{"compound": "HfV₂Rh₉", "space_group": "P3̄m1", "system": "biaxially strained by -0.8% in the (0001) plane", "method": "r2SCAN-L", "density of states within about 0.4 eV of the Fermi energy [states/eV per atom]": 0.720}